{"formula": "lead zirconate", "sg": "Pbam, orthorhombic", "case": "substitutional Co impurity at the Pb site, site 4g, CN = 4 (O), d_avg = 2.50 Å", "xc": "r²SCAN", "Co local moment for q = -2 (PAW sphere) [μ_B]": 1.34}